| compound | symmetry | system | theory | remark | result |
|---|---|---|---|---|---|
| gas-phase reaction [InHMe2]2 → 2 InHMe2 | - | - | a collision-limit estimate on ωB97M-V//PBE0-D3(BJ) | not checked against measurements | log10 of an upper bound on the high-pressure rate constant in s⁻¹ (200 °C) 9.2; log10 of an upper bound on the high-pressure rate constant in s⁻¹ (300 °C) 11.0; log10 of an upper bound on the high-pressure rate constant in s⁻¹ (400 °C) 12.3 |
| gaseous MoCl4(OEt)⁻ | - | triplet, anion of: tetrachloro(ethoxo)molybdenum | PBE0-D3(BJ)//ωB97X-D3(BJ) | the singlet is spin-contaminated, so the true gap is probably about twice this | electronic energy of the singlet relative to the triplet 0.35 eV |
| Pt | Fm-3m | B migration by the interstitial mechanism, path: the lowest for long-range travel | DFT (PBEsol) | this method missed its lab check | migration barrier at a hydrostatic volume change of -1.5% 1.408 eV; migration barrier at a hydrostatic volume change of +1.5% 1.268 eV; migration barrier at -2% biaxial strain in the (111) plane in the most favourable orientation 1.161 eV; migration barrier at -1% strain under uniaxial stress along [100] in the most favourable orientation 1.337 eV; migration barrier at +1% strain under uniaxial stress along [100] in the most favourable orientation 1.320 eV |
| Pca2₁ HfO₂ with 12.5% Sc on cation sites and 6.25% F on anion sites | - | cell and ions relaxed to zero stress, single Hf₂₈Sc₄O₆₀F₄ SQS cell | r2SCAN+rVV10 | - | density 9.726 g/cm³; effective polar phonon frequency 314 cm-1 |
| bare, unpassivated NiSi(010) (space group No. 62, Pnma setting, b shortest) | - | surface Ni atom (bonded to 4 Si, and to 2 Si of the adsorbate; 0.2 Å above the adsorbate-free surface's top heavy atom) beside reacted Si2H6 (split into H4Si2 (on Ni) and 2 × H (on Si)), coverage = 0.89/nm2 | r2SCAN ΔSCF on r2SCAN+rVV10 geometries | its lab check passed, but had no case like this; the thin slab distorts; the surface is metastable, as it has a lower form; other products may be lower | core-level Ni 2p3/2 binding-energy shift (relative to the substrate's own line) -0.10 eV; initial-state part of the Ni 2p3/2 shift (relative to the substrate's own line) -0.11 eV; final-state (screening) part of the Ni 2p3/2 shift (relative to the substrate's own line) 0.01 eV |
| reaction Ir(chd)* → Ir(cyclo[CH2CHCHCHCHCH])* + H* on Ir(211) | - | chd: 1,3-cyclohexadiene | harmonic transition-state theory on RPBE//rev-vdW-DF2 | the barrier may be far too high, as the path may not begin at the reactant's lowest pose | log10 of the forward rate constant in s⁻¹ (200 °C) 6.4; log10 of the forward rate constant in s⁻¹ (300 °C) 7.6; log10 of the forward rate constant in s⁻¹ (400 °C) 8.4; log10 of the backward rate constant in s⁻¹ (300 °C, per site at unit coverages) 2.4 |
| free-standing (100) slab of tetragonal (P42/nmc) HfO₂ with 8 cation layers | - | H₂O adsorbed on both surfaces at 1 per 37 Å² each, indexed to lattice parameters 3.6, 3.6 and 5.2 Å | one-shot HSE06 on r2SCAN+rVV10 orbitals and geometries | not checked against measurements; it may have no barrier to the lower form; only metastable | energy relative to the bulk monoclinic (P21/c) phase and free H2O at 0 K 336.8 meV per cation |
| bare (0001) face of ruthenium | - | reaction Ru(EtCp)(dmpd) → C14H19Ru* + H* (by C-H scission; Ru(EtCp)(dmpd) = (2,4-dimethylpentadienyl)(ethylcyclopentadienyl)ruthenium) at a full inhibitor layer of bis(dimethylamino)dimethylsilane (bound by SiMe2(NMe2)2 → SiC6H17N2* + ½ H2; 1.9 per nm²), surface cell area 1.57 nm² | rev-vdW-DF2//r2SCAN+rVV10 | not checked against measurements; an unconfirmed saddle; the inhibitors move aside, over an unknown barrier | transition-state energy (relative to the separated reactants) 0.50 eV; activation barrier (from the adsorbed state) 1.18 eV; shift of the transition-state energy by the inhibitor (inhibited less uninhibited surface, each at its best site) 1.66 eV |
| wurtzite Al₀.₈₃Sc₀.₁₇N doped with 16.7% Gd on the cation sites | - | cell and ions relaxed to zero stress, single Al₃₂Sc₈Gd₈N₄₈ SQS cell | r2SCAN+rVV10 | - | mean Born effective charge of Al (perpendicular to c) 2.64 e; mean Born effective charge of Al (along c) 2.72 e; mean Born effective charge of Gd (perpendicular to c) 3.18 e; mean Born effective charge of Gd (along c) 3.34 e; mean Born effective charge of Sc (perpendicular to c) 3.10 e; mean Born effective charge of Sc (along c) 3.32 e |
| amorphous In-Ga-Zn oxide (In:Ga:Zn = 1:2:1) | - | Zn atom (bonded to 4 O at 1.90 to 2.08 Å), defect-free, quenched sample 4 | LAK on r2SCAN geometries | such values missed their lab check; a learned potential made the glass | quadrupole coupling C_Q of ⁶⁷Zn -24.2 MHz |
| amorphous In-Ga oxide (In:Ga = 1:5) | - | O atom (neighbours Ga at 1.84 Å (which has 4 O), Ga at 1.89 Å (3 O), Ga at 2.13 Å (4 O); 2.36 Å from the defect) at an O vacancy holding one H (charge 0; as H on metal; the missing O was bonded to 3 Ga; nearest metals Ga at 1.6 Å, Ga at 1.9 Å, Ga at 2.3 Å, Ga at 3.4 Å and Ga at 3.6 Å) | r2SCAN meta-GGA | not checked against measurements; a learned potential made the glass; this form is never the stable one in HSE06 | isotropic ¹⁷O hyperfine coupling -44.9 MHz; principal ¹⁷O hyperfine value (smallest in size) -32.9 MHz; principal ¹⁷O hyperfine value (middle in size) -33.4 MHz; principal ¹⁷O hyperfine value (largest in size) -68.5 MHz |
| α-cristobalite SiO2(101) with 4.9 single silanols per nm² | - | reaction O-SiH(NMe2)2* + H2O2 → O-Si(NMe2)2(OH)* + H2O (oxidant's insertion; following O-H* + SiH(NMe2)3 → O-SiH(NMe2)2* + HNMe2; the grafted Si is bonded to one O of the surface), 1.63 nm² cell | transition-state theory on rev-vdW-DF2//r2SCAN+rVV10 | not checked against measurements | log10 of the rate constant of crossing the barrier in s⁻¹ (from the adsorbed state, 300 °C) 7.4; log10 of the rate constant of crossing the barrier in s⁻¹ (from the adsorbed state, 400 °C) 8.3 |
| one Ag atom on free-standing pristine monolayer h-BN | - | - | rev-vdW-DF2 on r2SCAN+rVV10 geometries | not checked against measurements | barrier to pass through the sheet from where it lands 8.56 eV |
| ordered Sc₀.₁₂₅Al₀.₈₇₅N | Cm | B atom occupying a N lattice site, chemically ordered alloy, 2a site, 4 Al neighbors, mean bond length 1.94 Å | HSE06 hybrid DFT | a further charge may be stable | highest stable charge 4 e; lowest stable charge -2 e |
| aqueous ligand substitution [Si(C₂H₃O₂)(OH)₄]⁻ + C₂H₄O₂ → [Si(C₂H₃O₂)₂(OH)₃]⁻ + H₂O | - | ligand, in any protonation state: acetate | ωB97M-V/SMD//B3LYP-D4 with 12 explicit outer waters plus a DLPNO-CCSD(T) correction found without them | not checked against measurements, and ωB97M-V/SMD's mean absolute error on binding constants is 1.8 log units | log10 of the equilibrium constant at 25 °C 2.0 |
| Mo((CH3)3CN)2(HN(CH3)2)(N(CH3)2)N adsorbed on Mo/N-terminated β-Mo2N(001) | - | - | rev-vdW-DF2 | - | shortest bond from adsorbate Mo to surface Mo 2.75 Å; shortest bond from adsorbate H to surface Mo 2.12 Å; shortest bond from adsorbate N to surface Mo 1.75 Å; C-C bond length within the adsorbate 1.54 Å; longest Mo-N bond length within the adsorbate 2.52 Å; longest C-N bond length within the adsorbate 1.48 Å |
| reactant complex of the gas-phase abstraction Cu(dmap)2 + H → Cu(CH3N(CH3)CHCH(CH3)O)(dmap) + H2 | - | singlet; dmap: 1-dimethylamino-2-propoxide | ωB97X-D3(BJ) | - | entropy at 298 K and 1 bar relative to the separated reactants -108.5 J/(mol K); Cu-H distance (additional bond between the two reactants) 1.42 Å; Cu-H Mayer bond order (additional bond between the two reactants) 0.78; total Hirshfeld charge on the first reactant's atoms 0.05 e |
| atomic O on the mixed N/Ti-terminated TiN(100) surface | - | - | rev-vdW-DF2 | - | net Bader charge on the adsorbate -0.92 e; work function change on adsorption (one adsorbate per 1.07 nm²) 0.91 eV; highest harmonic wavenumber of the adsorbate 823 cm-1 |
| the gas-phase dissociation BH3(NCMe) → BH2(NCMe) + H | - | NCMe: acetonitrile | PBE0-D3(BJ)//ωB97X-D3(BJ) | not checked against measurements | bond dissociation energy at 0 K 3.00 eV |
| amorphous In-Ga-Zn oxide (In:Ga:Zn = 2:1:1) | - | O atom (bonded to 1 In, 1 Ga and 1 Zn; 2.45 Å from the defect) at an O vacancy holding two H (charge 0; as two H on metals; the missing O was bonded to 1 In, 1 Ga and 2 Zn; nearest metals In at 1.9 Å, Ga at 2.0 Å, Zn at 2.1 Å, Zn at 2.2 Å and Zn at 3.6 Å) | r2SCAN meta-GGA | not checked against measurements; a learned potential made the glass; with the core hole its sign may differ | initial-state O 1s binding-energy shift (relative to its element's mean in the defect-free film) -0.05 eV; initial-state O 1s binding-energy shift (relative to the same atom without the defect) 0.07 eV |
| bare (110) face of tungsten | - | reaction [C2H3O2]* + HfCp(NMe2)3 → NMe2* + [C2H3O2]Hf(C5H5)(NMe2)2* (HfCp(NMe2)3 = (cyclopentadienyl)tris(dimethylamido)hafnium) at a full inhibitor layer of acetic acid (bound by AcOH → C2H3O2* + ½ H2; 7.4 per nm²), less one molecule per cell,, 1.48 nm² periodic slab, gas held at 10 Pa | transition-state theory on optB88-vdW//r2SCAN+rVV10 | not checked against measurements; from a constrained structure, not a true saddle; the final products' energy is unknown; with estimated vibrations | log10 of the net rate per site in s⁻¹, ignoring competing reactions (150 °C) -77.8; log10 of the net rate per site in s⁻¹, ignoring competing reactions (250 °C) -64.3; log10 of the net rate per site in s⁻¹, ignoring competing reactions (350 °C) -55.1 |
| (Ca, Ta) co-doped anatase TiO₂ (1 Ca_Ti + 2 Ta_Ti in 16 f.u.) | - | stress-free P1 structure, lowest-energy arrangement identified | DD-PBE0 on r2SCAN+rVV10 geometries | not checked against measurements | calculated band gap 3.6 eV |
| bare (0001) surface of α-Al₂O₃ | - | Cl atom (bonded to Si; one of 2 alike) of intact adsorbed SiHCl3, coverage = 0.73/nm2 | HSE06 ΔSCF on r2SCAN+rVV10 geometries | not checked against measurements; at best metastable, as a reacted form is lower; a bond of the surface opens | core-level Cl 2p3/2 binding-energy shift (relative to Cl bonded to Si in gaseous SiHCl3) -1.52 eV |
| clean Ge(001) 2×1 | - | reaction Si2H6(g) → Si2H5* + H* (dissociative adsorption) at the two atoms of one dimer (bare Ge and bare Ge), 2.56 nm² supercell | r2SCAN+rVV10 | - | zero-point correction to the activation barrier (from the adsorbed state) -0.05 eV; zero-point correction to the transition-state energy (relative to the separated reactants) -0.03 eV; zero-point correction to the adsorption energy before reaction 0.02 eV; zero-point correction to the reaction energy (from the separated reactants to the product) 0.02 eV |